| formula | symmetry | case | method | remark | net spin moment [μB/atom] | experiment |
|---|---|---|---|---|---|---|
| rhombohedral TiV2MoSe6 | No. 146 | - | TASK | - | 0.80 | - |
| GdIr2Si2 | I4/mmm | +2% biaxial strain in the (001) plane, other dimensions held | DFT (r2SCAN) | - | 0.00 | - |
| trigonal ZrNb2ReS8 | No. 156 | - | v2-sregTM | doubtful | 0.05 | - |
| rhombohedral MnCoF6 | No. 148 | - | hybrid DFT (HSE06) | not the ground state | 0.75 | - |
| cubic TaCoCu4 | No. 216 | on the lattice of TaIrCu4 | PBEsol+SOC | - | 0.01 | - |
| L21 MnCo2Al | - | -1.2% biaxial strain in the (111) plane | AM05 | - | 1.00 | unstrained MnCo2Al (L2_1 Heusler, Fm-3m): saturation moment per atom = 1.01 μB |
| CrNb2CN2 | Immm | +1.5% biaxial strain in the (010) plane | DFT (PBEsol) | - | 0.00 | - |
| cubic Co3PdC | No. 221 | - | AM05+SOC | - | 0.80 | - |
| Sr2MnWO6 | I4/m | - | r2SCAN+rVV10 | not the ground state | 0.50 | - |
| Na2Rh | Fm-3m | at 2 GPa | r2SCAN+SOC | - | 0.22 | - |
| orthorhombic VFeRhPt | No. 47 | -0.5% uniaxial strain along [001] | optB88-vdW | doubtful | 0.43 | - |
| MnAu5 | P-62m | +2.25% shear strain between [0001] and [1-100] | hybrid DFT (HSE06) | - | 0.78 | - |
| monoclinic Co2Ni4Pt3 | No. 12 | - | SOGGA11 | - | 0.81 | - |
| Mn3Pb | P63/mmc | - | DFT (PBEsol) | - | 1.21 | - |
| CoNi2Ga | P4/mmm | - | DFT (PBEsol) | - | 0.47 | - |
| V2Sn3S7Se3 | P3m1 | - | DFT (LDA) | - | 0.14 | - |
| Ba2CuNiO4 | C2/m | -3% biaxial strain in the (001) plane, other dimensions held | LDA+U | - | 0.12 | - |
| tetragonal CaCo2P2 | No. 139 | - | DFT (PBEsol) | - | 0.21 | - |
| trigonal Hf2VS2Se4 | No. 156 | on the lattice of Hf2ZrS2Se4 | MS1 | - | 0.11 | - |
| AgMn2GaTe4 | I-42m | - | HISS | - | 0.00 | - |
| hexagonal Gd2O3 | P-3m1 | +3.38% shear strain between [1-100] and [0001] | PBEsol+SOC | - | 2.78 | - |
| D022 VPd3 | No. 139 | -1% biaxial strain in the (001) plane | AM05+SOC | - | 0.10 | - |
| trigonal Fe7Al2 | No. 164 | - | r2SCAN+rVV10 | - | 1.90 | - |
| WVS2Se2 | P3m1 | - | rVV10 | - | 0.15 | - |
| cubic Sc6TaVO2 | No. 225 | - | r2SCAN+rVV10 | - | 0.30 | - |
| tetragonal Co2Pt2IrAl | No. 99 | on the lattice of Co2Pt2NiAl | LDA+SOC | - | 0.50 | - |
| LaCrSi2 | Cmcm | - | DFT (LDA) | not the ground state | 0.33 | - |
| cubic Ni3Zn | No. 221 | on the lattice of Ni3Al | hybrid DFT (HSE06) | - | 0.37 | - |
| trigonal MoSi5Sn6 | No. 156 | - | DFT (r2SCAN) | doubtful: two programs disagree under PBEsol | 0.17 | - |
| hexagonal Fe3GaPb2 | No. 191 | - | HSE12 | - | 0.00 | - |
| triclinic copper(II) niobate | No. 2 | - | DFT (PBEsol) | not the ground state | 0.11 | - |
| rhombohedral W2Co3Cu | No. 166 | - | hybrid DFT (HSE06) | - | 1.15 | - |